DFT results

DFT-r2SCAN run on L10 AuCu in P4/mmm, Ag substituting for Au, 12.5% Ag finished: change in volume per atom = -0.105 %
DFT-r2SCAN run on Ca2PdIn in P4/mmm, lead incorporated on the indium sublattice, 1 in 8 finished: change in volume per atom = 0.293 %